Simulation summary

formula & system & theory & remark & calculated doping-induced change in the separation of the host-like conduction and valence band edges [eV] \\
\hline
3C-SiC (F-43m) with P on 0.926% of the Si sites (4.5×10²⁰ cm⁻³) & periodic array of neutral dopants, at the undoped r2SCAN lattice, no spin-orbit coupling & r²SCAN & the same calculation in HSE06 missed its lab check & -0.011 \\
β-Ga2O3:Nb (C2/m) with [Nb] = 3.2×10²¹ cm⁻³ (8.33% of the Ga sites) & ordered neutral dopants, site CN = 6 (O neighbors), undoped-host lattice (r2SCAN), site sym. m, w/o SOC & HSE06 on r2SCAN geometries & this method missed its lab check; other states lie between the host-like edges & 0.319 \\
Ge-doped SnO2 (P42/mnm, 4.17% of Sn sites substituted, 1.1×10²¹ cm⁻³) & periodic neutral impurities, r2SCAN lattice of the undoped host, spin-orbit coupling neglected & TASK on r2SCAN geometries & the same calculation in HSE06 missed its lab check & -0.144 \\
bulk SiGe (F-43m) in which 0.926% of the germanium sites are occupied by boron (impurity density 2.2×10²⁰ cm⁻³) & periodically doped ordered alloy, neutral impurities, r2SCAN cell parameters from before doping, excluding SOC & LAK on r2SCAN geometries & the same calculation in HSE06 missed its lab check & -0.008 \\
P63mc ZnO containing 1.2×10²¹ cm⁻³ of Sc_Zn substitutional defects (2.78% of Zn sites) & periodic neutral impurities, r2SCAN lattice of the undoped host, spin-orbit coupling neglected & r²SCAN & the same calculation in HSE06 missed its lab check & 0.043 \\
bulk GaAs (F-43m) in which 3.12% of the gallium sites are occupied by zinc (impurity density 6.9×10²⁰ cm⁻³) & periodic neutral impurities, r2SCAN lattice of the undoped host, spin-orbit coupling neglected & TASK on r2SCAN geometries & the same calculation in HSE06 missed its lab check & -0.026 \\
4H-SiC:N (P63mc, 1.56% of C sites, [N] = 7.6×10²⁰ cm⁻³) & ordered array of neutral impurities on quasi-cubic (k) sites, 4 nearest-neighbor Si, pure host's r2SCAN lattice, local symmetry 3m, spin-orbit coupling neglected & HSE06 on r2SCAN geometries & this method missed its lab check; another form is close in energy, and other methods may prefer it & -0.075 \\
InGaZnO4 (R3m) with Zr on 25% of the Ga sites (3.1×10²¹ cm⁻³) & crystal with Ga and Zn in separate layers, periodic array of neutral dopants, at the undoped r2SCAN lattice, no spin-orbit coupling & HSE06 on r2SCAN geometries & this method missed its lab check & -0.055 \\
2H-WS2 (P63/mmc) with As on 1.56% of the S sites (5.7×10²⁰ cm⁻³) & bulk layered crystal, periodic array of neutral dopants, at the undoped r2SCAN+rVV10 lattice, no spin-orbit coupling & TASK on r2SCAN+rVV10 geometries & the same calculation in HSE06 missed its lab check & -0.054 \\
bulk SiGe (F-43m) in which 3.7% of the germanium sites are occupied by tin (impurity density 8.7×10²⁰ cm⁻³) & periodically doped ordered alloy, neutral impurities, r2SCAN cell parameters from before doping, excluding SOC & HSE06 on r2SCAN geometries & this method missed its lab check & -0.033 \\
Ia-3 In2O3 containing 1.9×10²¹ Hf atoms/cm³ in place of 6.25% of the In atoms & periodically repeated neutral dopants, site with 6 O neighbors and point symmetry 2, r2SCAN lattice constants of the pristine host, no SOC & r²SCAN & the same calculation in HSE06 missed its lab check; another form is close in energy, and other methods may prefer it & 0.174 \\
2H-WSe2 (P63/mmc) with a substitutional Ta_W density of 6.7×10²⁰ cm⁻³ (4.17% of the W sublattice) & layered bulk, neutral dopants in a periodic supercell, undoped r2SCAN+rVV10 lattice parameters, without SOC & HSE06 on r2SCAN+rVV10 geometries & this method missed its lab check & -0.070 \\
3C-SiC (F-43m) with Ge on 1.56% of the Si sites (7.6×10²⁰ cm⁻³) & periodic array of neutral dopants, at the undoped r2SCAN lattice, no spin-orbit coupling & r²SCAN & the same calculation in HSE06 missed its lab check & 0.004 \\
Si3Ge (P-4m2) with Sn on 12.5% of the Ge sites (1.5×10²¹ cm⁻³) & ordered alloy, periodic array of neutral dopants, at the undoped r2SCAN lattice, no spin-orbit coupling & LAK on r2SCAN geometries & the same calculation in HSE06 missed its lab check & -0.075 \\
ZnO:In (P6₃mc) with [In] = 8.8×10²⁰ cm⁻³ (2.08% of Zn sites) & periodic neutral impurities, r2SCAN lattice of the undoped host, spin-orbit coupling neglected & r²SCAN & the same calculation in HSE06 missed its lab check & -0.099 \\
heavily aluminum-doped silicon (Fd-3m, 3.12% of sites substituted, 1.5×10²¹ cm⁻³) & periodic neutral impurities, r2SCAN lattice of the undoped host, spin-orbit coupling neglected & LAK on r2SCAN geometries & the same calculation in HSE06 missed its lab check & -0.108 \\